Computed values

rhombohedral TaNbMo12 in R-3, rhombohedral by PET-OMat-S (machine-learned potential) → bulk modulus B 240 GPa